Computed values

[PBE] Hf3O16Si2Zr3 (#5): mean distance between the silicon site and the 4 closest atoms = 1.685 angstrom
[PBEsol] high-pressure clinoenstatite (MgO3Si) (#15): mean distance between the silicon site and the 4 closest atoms = 1.651 angstrom
[PBEsol] Ge5Si (#4): mean distance between the silicon site and the 4 closest atoms = 2.434 angstrom
[PBEsol] SSe3Si2 (#5): mean distance between the silicon site and the 4 closest atoms = 2.256 angstrom
[r2SCAN] Sn2SiGeS4Se4 (C2): mean distance between the silicon site and the 4 closest atoms = 2.203 angstrom
[PBE] Au2SiS3 (Cc): mean distance between the silicon site and the 4 closest atoms = 2.167 angstrom